PET-OMat-S (machine-learned potential) run on rhombohedral In6GaSbAs6 in R3m finished: frequency of the lowest Γ-point optical mode (negative values denote imaginary frequencies) = 24.16 cm⁻¹
PBEsol run on MoSe2 (molybdenum diselenide), freestanding sheet, +1% biaxial strain in its plane finished: frequency of the lowest Γ-point optical mode (negative values denote imaginary frequencies) = 167.0 cm⁻¹
PBE run on 2H-copper indium oxide finished: frequency of the lowest Γ-point optical mode (negative values denote imaginary frequencies) = 36.33 cm⁻¹
PBE run on Al3SbAs2 in P3m1, -4.5% biaxial strain in the (0001) plane finished: frequency of the lowest Γ-point optical mode (negative values denote imaginary frequencies) = 49.14 cm⁻¹